First-principles data

L12 TiPd3 (Pm-3m) by optB88-vdW -> average vF 2.461 10⁵ m/s, polycrystalline shear modulus in the Voigt-Reuss-Hill approximation 86.72 GPa, isotropic Young's modulus in the Voigt–Reuss–Hill (VRH) scheme 225.2 GPa, C11 267.7 GPa, C12 145.5 GPa, C44 109.7 GPa
AgCuAl (P3m1), +4.5% shear strain between [1-100] and [11-20] by LDA -> average vF 9.317 10⁵ m/s
gamma-TiH (No. 131), -2.4% (001) biaxial strain by PBEsol -> average vF 2.541 10⁵ m/s, mean in-plane stress σ∥ (positive = tensile) -5.222 GPa
cubic CuPdNiZn (No. 216) by LDA -> average vF 6.925 10⁵ m/s
NiAl2 (P-3m1), -2.4% uniaxial strain along [0001] by optB88-vdW (remark: doubtful) -> average vF 6.006 10⁵ m/s
hexagonal HfN (No. 194), -1% (0001) biaxial strain by PBEsol (remark: doubtful) -> average vF 5.097 10⁵ m/s
rhombohedral PtCoOSe (No. 160), +1.6% (0001) biaxial strain by PBEsol -> average vF 3.340 10⁵ m/s, strain energy Es 4.037 meV/atom, mean in-plane stress σ∥ (positive = tensile) 3.418 GPa
cubic Pd2ScHg (No. 225), in the unit cell of Pd2AuHg by PBEsol (remark: doubtful) -> average vF 6.004 10⁵ m/s
rhombohedral Gd2SeP (No. 166), (0001)-plane biaxial strain: +1.5%, cell clamped out of plane by r2SCAN -> average vF 5.988 10⁵ m/s, largest local spin magnetic moment μ_spin 6.810 μ_B
rhombohedral PbSiPAs (No. 160) by LDA -> average vF 10.05 10⁵ m/s
NiTi2 (Fm-3m) by WC (remark: doubtful) -> average vF 2.033 10⁵ m/s
nickeline (NiAs) (P63/mmc), at 10 GPa by PBEsol (remark: doubtful) -> average vF 5.881 10⁵ m/s
rhombohedral In2NSb (No. 160) by WC (remark: doubtful) -> average vF 5.166 10⁵ m/s
hexagonal SbBN2 (No. 187), in the unit cell of AlBN2 by rev-vdW-DF2 (remark: doubtful) -> average vF 3.241 10⁵ m/s
ZrN (P63/mmc), +1% uniaxial strain along [0001], other dimensions held by rev-vdW-DF2 (remark: doubtful) -> average vF 4.637 10⁵ m/s
monoclinic LiNiO2 (No. 12) by PBEsol -> average vF 1.446 10⁵ m/s, largest local spin magnetic moment μ_spin 0.699 μ_B
L12 ScAl3, in the unit cell of ScGa3 by LDA (remark: doubtful) -> average vF 7.774 10⁵ m/s
NiCu (Cmmm) by LDA -> average vF 3.290 10⁵ m/s
AuBNBr (P3m1), on the lattice of AuBNCl by vdW-DF-cx -> average vF 1.978 10⁵ m/s
CsCl-type GdCd, in the unit cell of GdMg by PBEsol -> average vF 2.695 10⁵ m/s, largest local spin magnetic moment μ_spin 6.934 μ_B
WC-type VN (P-6m2) by LDA -> average vF 2.593 10⁵ m/s
trigonal GaAlNSb (No. 156) by LDA (remark: doubtful) -> average vF 5.409 10⁵ m/s
rhombohedral BaHfO2 (No. 160) by PBEsol -> average vF 2.030 10⁵ m/s
B2 IrAl by PBE -> average vF 4.352 10⁵ m/s
In2NAs (R3m) by PBE (remark: doubtful) -> average vF 3.631 10⁵ m/s
fcc Ag by rSCAN -> average vF 14.72 10⁵ m/s
Ag2CuAl (P3m1), +1.6% uniaxial strain along [11-20] by PBE+D3 (remark: doubtful) -> average vF 9.255 10⁵ m/s
Heusler FeCo2In (No. 225), +2% [111] uniaxial strain, lateral dimensions fixed by PBEsol -> average vF 5.394 10⁵ m/s, largest local spin magnetic moment μ_spin 2.808 μ_B, strain energy Es 4.471 meV/atom, σ_uniaxial (tensile > 0) 5.570 GPa
α-MnTe (P63/mmc), +1% uniaxial strain along [1-100] by PBEsol -> average vF 2.918 10⁵ m/s, largest local spin magnetic moment μ_spin 3.937 μ_B [expt.: unstrained MnTe (NiAs type, P63/mmc): ordered moment = 5 μB (for Mn)]
hexagonal ZrSe (No. 194) by PBEsol (remark: doubtful) -> average vF 3.813 10⁵ m/s
tetragonal Pb2Cd (No. 139) by PBEsol -> average vF 10.49 10⁵ m/s
anti-NiAs-type NbN by PW91 (remark: doubtful) -> average vF 4.444 10⁵ m/s